Calculated properties

Si<sub>2</sub>GeO<sub>6</sub> (C2), biaxially strained by +1.6% in the (010) plane, cell otherwise fixed by rigid-ion Morse (force field) -> lowest optical phonon at the zone centre (negative if imaginary) 124.4 cm⁻¹